First-principles data

the acid hydrolysis of the Si–C bond in Si(OH)₂F-CH₂SiH₃ (a cluster model of SiC or SiCO) by H₃O⁺ in aqueous solution (3 further explicit waters, etchant at 1 mol/L, direct path with no adduct) was studied in PBE0-D3(BJ)/SMD//B3LYP-D4 (remark: this method missed its lab check; no saddle was found, so a constrained structure stands in for it; probably too high, as the hydronium must stay beside the bond), where its Gibbs energy of the second transition state relative to the separated reactants (Si-O forms, Si-C breaks and H transfer, 25 °C) equals 169.2 kJ/mol. Within HSE06 (relaxed in HSE06), interstitial F in amorphous In-Ga-Zn oxide (In:Ga:Zn = 4:1:1) (at a site where it rests at charge -1 as a fluoride ion, with F bonded to In at 2.16 Å, In at 2.27 Å, Zn at 2.41 Å, Fermi level at the conduction band minimum, against ½F2) (remark: a learned potential made the glass; not checked against measurements; one site in one model) is found to have a charged-state formation energy (q = -1) of -3.18 eV. Within a mean-field microkinetic model on r2SCAN+rVV10//rev-vdW-DF2 (worse than guessing on published processes), thermal ALD of Mo3Si on Si-terminated Mo3Si(110) from MoBr4, then SiH4, then H2 (doses: 10 Pa for 2 s then 100 Pa for 10 s then 100 Pa for 10 s, with 5 s purges) (remark: this model missed its lab check; growth from the precursor alone may be false; some by-products' volatility is assumed; self-limited growth, off the film's composition; the amount may depend on the film's assumed reach) is found to have a net growth per cycle (GPC) of Mo at 300 °C of 17 atoms/nm² and a net growth per cycle (GPC) of Si at 300 °C of 34 atoms/nm². A Sc vacancy in ScAl [Pm3̄m] was studied in RPBE + dilute-defect thermodynamics with r2SCAN vibrations (remark: the same calculation in r2SCAN missed its lab check on diffusion in compounds), where its base-10 logarithm of the equilibrium number of defects per lattice site at 400 °C in the stoichiometric compound equals -5.2, its log10 of the equilibrium defect site fraction (per lattice site) at 400 °C, 0.2 at.% Al excess equals -3.7 and its log10 of the equilibrium defect site fraction (per lattice site) at 400 °C, 0.2 at.% Sc excess equals -6.5. Within hybrid DFT (HSE06), a Tc substitutional on Ga in InGaZnO₄ [P2/m] (Ga and Zn ordered in rows, charge +2, spin 1, about Cs symmetry, nucleus: In with 6 O at 2.15 to 2.31 Å, 3.67 Å from the atom with the most spin) (remark: the isotropic part lacks core polarization) is found to have a smallest-magnitude principal component of the indium-115 hyperfine interaction of 9.68 MHz, a ¹¹⁵In A-tensor principal component (middle in magnitude) of 9.99 MHz and a ¹¹⁵In hyperfine A-tensor eigenvalue with the largest absolute value of 15.4 MHz. Within DD-PBE0, Cl interstitial in 10:1:1 (In:Ga:Zn) amorphous In-Ga-Zn oxide (at a site where it rests at charge -1 as a chloride ion, with Cl bonded to In at 2.49 Å, In at 2.54 Å, Fermi level at the conduction band minimum, against ½Cl2) (remark: a learned potential made the glass; not checked against measurements; one site in one model) is found to have a charged-state formation energy (q = -1) of -1.00 eV. Within ωB97M-V//ωB97X-D3(BJ), the gas-phase dissociative ionization e⁻ + InMe(hfac) → In(hfac) + CH3⁺ + 2 e⁻ (hfac: hexafluoroacetylacetonato) (remark: not checked against measurements) is found to have a thermodynamic threshold (T = 0 K) of 10.42 eV. the dissociative attachment of a free electron to GeHF (gas phase, products GeH⁻ and F) was studied in PBE0-D3(BJ)//ωB97X-D3(BJ) (remark: not checked against measurements), where its thermodynamic threshold (T = 0 K) equals 3.93 eV. the C–F bond in gas-phase CF was studied in PBE0-D3(BJ)//ωB97X-D3(BJ) (remark: not checked against measurements), where its bond strength (BDE, 0 K) equals 5.75 eV. Within hybrid DFT (HSE06), a C substitutional on O in HfO₂ [Pca2₁] (charge -1, spin 1/2, on the O site with 4 Hf at a mean 2.18 Å, about C1 symmetry, nucleus: Hf with 6 O at 2.04 to 2.28 Å and 1 C at 2.19 Å, 2.19 Å from the atom with the most spin) (remark: the electron may be partly the host's own; the isotropic part lacks core polarization) is found to have an isotropic hyperfine coupling constant of ¹⁷⁷Hf of 61.3 MHz and a ¹⁷⁷Hf anisotropic hyperfine parameter b (A∥ = a + 2b) of 7.43 MHz. Within HISS, a Zr substitutional on Si in quartz (SiO₂) [P3₂21] (net spin 0 μB at charge 0 and 1 μB at charge -1) (remark: the same atoms are lower as another defect; from an extrapolated curve; such barriers missed their lab check, and real ones can be far lower) is found to have a Marcus electron-capture barrier, q = 0 of 0.14 eV. Within ωB97M(2) with measured sublimation enthalpies, MoO₂Br₂ (g) + 3 HCOOH (g) = Mo (s) + 3 CO₂ (g) + 2 HBr (g) + 2 H₂O (g) (remark: the same calculation in ωB97M-V missed its lab check) is found to have a 298 K reaction enthalpy of -0.45 eV. Within TASK on r2SCAN geometries, heavily Sb-doped Si₃Ge (P-4m2) with 6.25% substitution on the Ge sublattice (7.5×10²⁰ cm⁻³) (ordered alloy, periodic array of neutral dopants, at the undoped r2SCAN lattice, no spin-orbit coupling) (remark: not checked against measurements; the sampled k-points may miss some valleys) is found to have a Fermi level referenced to the CBM in the charged, jellium-compensated undoped cell with as many conduction electrons of 0.466 eV. the gas-phase reaction Bi(vinyl)3 → BiH(vinyl)2 + C2H2 was studied in transition-state theory on CCSD(T)//PBE0-D3(BJ) (remark: not checked against measurements; a lower saddle may have been missed), where its common logarithm of the unimolecular rate coefficient in the high-pressure limit (s⁻¹), 200 °C equals -15.2, its common logarithm of the unimolecular rate coefficient in the high-pressure limit (s⁻¹), 300 °C equals -10.0 and its common logarithm of the unimolecular rate coefficient in the high-pressure limit (s⁻¹), 400 °C equals -6.3. An O atom (bonded to 3 Ga; 2.42 Å from the defect) at an O vacancy holding one H (charge +1; as H on metal; the missing O was bonded to 3 Ga; nearest metals Ga at 1.8 Å, Ga at 2.0 Å, Ga at 2.9 Å, Ga at 3.0 Å and Ga at 3.4 Å) in non-crystalline Ga₂O₃ was studied in DFT (r2SCAN) (remark: not checked against measurements; a learned potential made the glass; without the cell's charged background, about 0.2 eV higher per unit of positive charge; with the core hole its sign may differ), where its initial-state contribution to the O 1s binding energy shift from the average over O atoms in the defect-free film equals -0.04 eV and its defect-induced initial-state shift in the O 1s binding energy of the same atom equals 0.17 eV. Within LAK + Landauer transport, Ta impurity at the hcp Ru (101̄2)[12̄10] symmetric tilt GB (substituting for Ru, 5.84 solute atoms per nm²) (remark: the same calculation in r2SCAN missed its lab check on pure metals' clean boundaries; may not be converged) is found to have an increase in resistance-area product over the clean boundary of 0.081 fΩ m², an areal resistance of 0.631 fΩ m², a mean electron reflectivity of 52.4 % and an area-normalized Landauer conductance of 0.8312 ×10¹⁵ S/m².